Computed values

Formula & Theory & Remark & Result \\
\hline
titanium dioxide (101) [I4$_{1}$/amd]/silica(110) [I$\bar{4}$2d] heterointerface & r2SCAN+rVV10 with HSE06 band edges & - & valence band lineup (TiO$_{2}$ measured from SiO$_{2}$) 0.885 eV; conduction band lineup (TiO$_{2}$ measured from SiO$_{2}$) -3.35 eV \\
film of pentatitanium trisilicide (10$\bar{1}$0) on magnesium niobate (110) & r2SCAN+rVV10 with HSE06 band edges & this method failed a lab check: a barrier's change between two metals on one substrate & Schottky barrier height for electrons 0.549 eV; Schottky barrier height for holes 4.63 eV \\